DFT (r2SCAN) gives L10 CuAu (P4/mmm) (remark: has imaginary modes; without LO-TO splitting) a highest zone-center phonon of 193 cm-1.
r²SCAN+U+rVV10 predicts that CsFeI3 (No. 15) has a nearest neighbours (Fe–I) of 2.81 Å and a nearest neighbours (Cs–I) of 4.03 Å.
r²SCAN+U gives CaCu3Fe2O12Sb2 (No. 201) a mean on site force constant (Ca) of 85 N/m, a mean on site force constant (Cu) of 215 N/m, a mean on site force constant (Fe) of 226 N/m, a mean on site force constant (Sb) of 558 N/m and a mean on site force constant (O) of 214 N/m.
DFT (r2SCAN) predicts that the Sb 3d core level of Cu2Sb2Sr (No. 129) (reference: antimony, in space group 166) has a binding energy from the Fermi level of 527.65 eV, a binding energy shift of -0.55 eV, an initial state part of the shift of -0.64 eV and a screening part of the shift of 0.09 eV.
DFT (r2SCAN) predicts that ordered In0.75Ga0.25N (No. 8) has an elastic constant (C11) of 246 GPa, an elastic constant (C12) of 97.3 GPa, an elastic constant (C13) of 110 GPa, an elastic constant (C22) of 239 GPa, an elastic constant (C23) of 107 GPa and an elastic constant (C33) of 235 GPa.
DFT (r2SCAN) predicts that Al3Ca3O14SbSi2 (No. 150) has a specific heat at 300 K of 0.657 J/(g K).
r²SCAN+U gives MnO3Ti-II (at 600 K) a lattice thermal conductivity of 3.9 W/(m K), an isotopically pure lattice thermal conductivity of 3.9 W/(m K), a lattice thermal conductivity in 100 nm grains of 3.2 W/(m K), a lattice thermal diffusivity of 1.1 mm²/s, an isochoric heat capacity of 3.59 MJ/(m³ K) and a heat capacity weighted anharmonic linewidth percent of frequency of 5.2.
r²SCAN+rVV10 and r²SCAN gives BaLaCuTe3 (Cmcm) a mean longitudinal polar phonon of 17 meV.
DFT (r2SCAN) predicts that F12Hf3K2O (No. 166) (at 300 K) has a median speed (heat carriers along the worst direction) of 1.1 km/s and a median lifetime (heat carriers along the worst direction) of 9.1 ps.
HSE06+SOC predicts that electron transport in BMg2O5Sc (No. 55) has a Seebeck coefficient at 300 K (doping 1e+18 per cm³) of -620 μV/K, a Seebeck coefficient at 300 K (doping 1e+19 per cm³) of -422 μV/K, a Seebeck coefficient at 300 K (doping 1e+20 per cm³) of -234 μV/K and a Seebeck coefficient at 300 K (doping 1e+21 per cm³) of -83 μV/K.
HSE06+SOC predicts that AlNi2SbZr2 (No. 122) has a undoped Seebeck coefficient (a, 600 K) of -294 μV/K, a undoped Seebeck coefficient (a, 900 K) of -246 μV/K, a undoped Seebeck coefficient (c, 600 K) of -618 μV/K and a undoped Seebeck coefficient (c, 900 K) of -435 μV/K.
r²SCAN+rVV10 and r²SCAN predicts that CaLa2Se4 (No. 122) has a strongest infrared line of 126 cm-1, a strongest infrared line's intensity of 638 km/mol, a total infrared intensity of 2345 km/mol and a highest polar longitudinal frequency of 230 cm-1.
r²SCAN+rVV10 gives Ba4Hf3S10 (No. 139) a formation energy of -2.2 eV/atom.
DFT (r2SCAN) predicts that CNi3 (No. 167) has a rms displacement along one axis at 0 K (Ni) of 0.042 Å and a rms displacement along one axis at 0 K (C) of 0.053 Å.
r²SCAN+rVV10 predicts that AlCaGaSe4 (No. 125) (at 300 K) has a lattice thermal conductivity within one 100 nm grain (a) of 1.3 W/(m K), a lattice thermal conductivity within one 100 nm grain (b) of 1.3 W/(m K) and a lattice thermal conductivity within one 100 nm grain (c) of 2.7 W/(m K).
DFT (r2SCAN) gives Ga3K (No. 119) (at 600 K) a cubic forces at classical thermal displacements percent of harmonic of 30, a four phonon percent of heat carrying phonons scattering of 14 and a tunnelling percent of conductivity of 30.
DFT (r2SCAN) predicts that AlNd3NiS7 (No. 173) (at 600 K) has a median free path (heat carriers) of 18 nm, a median speed (heat carriers) of 2.3 km/s and a median lifetime (heat carriers) of 6.4 ps.
r²SCAN+SOC predicts that holes in ZnSeO4 (Cmcm) has a Seebeck coefficient at 600 K (doping 1e+18 per cm³) of 742 μV/K, a Seebeck coefficient at 600 K (doping 1e+19 per cm³) of 544 μV/K, a Seebeck coefficient at 600 K (doping 1e+20 per cm³) of 347 μV/K and a Seebeck coefficient at 600 K (doping 1e+21 per cm³) of 165 μV/K.
DFT (r2SCAN) predicts that BeMgO2 (No. 33) (at 300 K) has a lattice thermal conductivity (a) of 21 W/(m K), a lattice thermal conductivity (b) of 24 W/(m K) and a lattice thermal conductivity (c) of 26 W/(m K).
DFT (r2SCAN) predicts that ordered Sr0.5Ca0.5FeAsF (No. 99) (at 300 K) has a lattice thermal conductivity within one 100 nm grain (a) of 4.8 W/(m K), a lattice thermal conductivity within one 100 nm grain (b) of 4.8 W/(m K) and a lattice thermal conductivity within one 100 nm grain (c) of 2.2 W/(m K).
DFT (r2SCAN) gives CuGeO3 (No. 148) (at 600 K) a lattice thermal conductivity (a) of 1.6 W/(m K), a lattice thermal conductivity (b) of 1.6 W/(m K) and a lattice thermal conductivity (c) of 2.0 W/(m K).
DFT (r2SCAN) predicts that β-B4LaO12Sc3 has a highest phonon frequency of 1415 cm-1, a highest longitudinal phonon frequency at gamma of 1415 cm-1, a mean phonon frequency of 520 cm-1, a Debye temperature of the mean phonon frequency of 998 K, a widest phonon gap of 220 cm-1 and a zero point energy of 96.8 meV/atom.
r²SCAN+SOC gives hole carriers in tetragonal MoO6Sr2Zn a Seebeck coefficient at 600 K (doping 1e+18 per cm³) of 802 μV/K, a Seebeck coefficient at 600 K (doping 1e+19 per cm³) of 603 μV/K, a Seebeck coefficient at 600 K (doping 1e+20 per cm³) of 405 μV/K and a Seebeck coefficient at 600 K (doping 1e+21 per cm³) of 209 μV/K.
r²SCAN+U and HSE06 gives KNaMnO2 (Cccm) an electronic permittivity of 3.10, an ionic permittivity of 9.54, a refractive index of 1.76, a birefringence of 0.057, a reflectance below the gap of 0.076 and an electronic polarisability of 7.60 Å³ per formula unit.